Within DFT (PBE), ordered PbS0.75Se0.25 [Cmmm, orthorhombic] (+3% biaxial strain in the (001) plane, other dimensions held) is found to have a mean distance to the nearest neighbour of 3.066 Å, a shortest distance from Se to its first shell of neighbours of 3.120 Å and a longest distance from Se to its first shell of neighbours of 3.149 Å.
BiHgK2F6 [Fm-3m, cubic] (on the lattice of Rb2HgBiF6) was studied in DFT (PBEsol), where its mean distance to the nearest neighbour equals 2.489 Å and its mean distance from the K site to its 12 nearest neighbours equals 3.356 Å.
Within DFT (PBEsol), Ru2TaTi [P4/mmm, tetragonal] (+1% uniaxial strain along [001], other dimensions held) is found to have a mean distance to the nearest neighbour of 2.668 Å, a shortest distance from Ti to its first shell of neighbours of 2.650 Å and a longest distance from Ti to its first shell of neighbours of 2.650 Å.
ordered In0.75Ga0.25P0.25Sb0.75 [Pmm2, orthorhombic] (+3.6% uniaxial strain along [001], other dimensions held) was studied in DFT (PBE), where its mean distance to the nearest neighbour equals 2.755 Å, its shortest distance from In to its first shell of neighbours equals 2.684 Å and its longest distance from In to its first shell of neighbours equals 2.872 Å.
Within DFT (PBEsol), CuAl2B6 [C2/m] (-3.6% biaxial strain in the (001) plane, other dimensions held) is found to have a mean distance to the nearest neighbour of 1.875 Å, a shortest distance from Al to its first shell of neighbours of 2.260 Å and a longest distance from Al to its first shell of neighbours of 2.401 Å.
HfTiCSi [Pmn21] (+2.4% biaxial strain in the (001) plane, other dimensions held) was studied in DFT (PBEsol), where its mean distance to the nearest neighbour equals 2.258 Å, its shortest distance from Ti to its first shell of neighbours equals 2.121 Å and its longest distance from Ti to its first shell of neighbours equals 2.703 Å.
ordered SrHf0.5Zr0.5O3 [I4/m, tetragonal] (-3% biaxial strain in the (110) plane, other dimensions held) was studied in DFT (PBE), where its mean distance to the nearest neighbour equals 2.148 Å, its shortest distance from Zr to its first shell of neighbours equals 2.034 Å and its longest distance from Zr to its first shell of neighbours equals 2.109 Å.
A sheet of ordered In0.75Ga0.25Se (+2% biaxial strain in its plane) was studied in DFT (PBEsol), where its mean distance to the nearest neighbour equals 2.587 Å, its height between the outermost atoms equals 5.244 Å, its shortest distance from Ga to its first shell of neighbours equals 2.486 Å and its longest distance from Ga to its first shell of neighbours equals 2.628 Å.
Hf2AgLaO6 [P4/mmm, tetragonal] (on the lattice of LaAgTi2O6) was studied in DFT (PBE), where its mean distance to the nearest neighbour equals 2.104 Å and its mean distance from the Hf site to its 6 nearest neighbours equals 1.974 Å.
Within DFT (PBEsol), SnPb7Pt2 [Cm, monoclinic] (+1% biaxial strain in the (001) plane, other dimensions held) is found to have a mean distance to the nearest neighbour of 2.875 Å, a shortest distance from Pt to its first shell of neighbours of 2.755 Å and a longest distance from Pt to its first shell of neighbours of 2.964 Å.
Sn4Cu2AuCo [P3m1, trigonal] (-3% uniaxial strain along [11-20], other dimensions held) was studied in DFT (PBE), where its mean distance to the nearest neighbour equals 2.612 Å, its shortest distance from Co to its first shell of neighbours equals 2.525 Å and its longest distance from Co to its first shell of neighbours equals 2.706 Å.
ordered Ge0.75Si0.25 [P-4m2, tetragonal] (+2% uniaxial strain along [001], other dimensions held) was studied in DFT (PBE), where its mean distance to the nearest neighbour equals 2.462 Å, its shortest distance from Si to its first shell of neighbours equals 2.451 Å and its longest distance from Si to its first shell of neighbours equals 2.451 Å.
Within DFT (PBEsol), Zr2GaBi [Amm2] (+3% shear strain between [001] and [010]) is found to have a mean distance to the nearest neighbour of 2.747 Å, a shortest distance from Ga to its first shell of neighbours of 2.640 Å and a longest distance from Ga to its first shell of neighbours of 2.860 Å.
Zr2As3PS12 [Pm, monoclinic] (+0.75% shear strain between [001] and [010]) was studied in DFT (PBE), where its mean distance to the nearest neighbour equals 2.186 Å, its shortest distance from Zr to its first shell of neighbours equals 2.589 Å and its longest distance from Zr to its first shell of neighbours equals 2.925 Å.
BiHf6Sb [P-6m2, hexagonal] (on the lattice of Sc6BiSb) was studied in DFT (PBE), where its mean distance to the nearest neighbour equals 3.148 Å and its mean distance from the Hf site to its 12 nearest neighbours equals 3.192 Å.
A sheet of FeCl2 was studied in DFT (PBEsol), where its mean distance to the nearest neighbour equals 2.422 Å, its height between the outermost atoms equals 2.805 Å, its lattice constant a equals 3.421 Å and its mean distance from the Fe site to its 6 nearest neighbours equals 2.422 Å.